Computed values

With r²SCAN+rVV10, we obtain for an isolated slab with 8 metal-atom layers built from bulk ferroelectric Pca21 HfO2 in the (101) orientation (polar axis: c, adsorbed H2O: 1 per face, cell area: 36 Å²) (remark: not checked against measurements; includes the effect of the field from its faces' net charge; it may have no barrier to the lower form; only metastable) a surface excess energy per unit area relative to the parent crystal and gaseous H2O at 0 K, averaged over both sides of 1.242 J/m2, a relative energy ΔE taking the bulk m-phase (P21/c) and isolated H2O at 0 K as zero of 397.6 meV per cation and a relative energy (vs. this slab's lowest-energy structure found) of 22 meV per cation.
Calculations on an isolated slab with 5 metal-atom layers built from bulk ferroelectric Pca21 Hf0.5Zr0.5O2 in the (111) orientation (3 F⁻ added at the positive polar surface and 3 F replacing O at the negative one per 91 Å², 1×2 in-plane supercell, polar c axis, Hf planes alternating with Zr planes) with r²SCAN+rVV10 (remark: not checked against measurements; includes the effect of the field from its faces' net charge) yield a slab excess energy over the bulk crystal and isolated HF and H2O at 0 K, divided by the combined area of both faces of 0.855 J/m2, a formation energy relative to bulk monoclinic P21/c and gas-phase HF and H2O at 0 K of 281.0 meV per cation and a reaction energy ΔEr of the bare film with HF, releasing H2O, per pair of charges placed on the faces (negative if exothermic) of -3.048 eV.